Calculated properties

formula & symmetry & system & method & result \\
\hline
Pd3Au12In & P4/mmm & neutral Pd vacancy (site 1 of 2), 32-atom cell, from the pure elements & SevenNet-0 (machine-learned potential) & ΔEf 0.61 eV \\
K2VBr6 & - & (111) film, about 12 Å thick (on the ordered crystal's own axes), with Cs for the outermost K & DFT-HSE06 & total magnetic moment per atom 0.11 μ_B/atom \\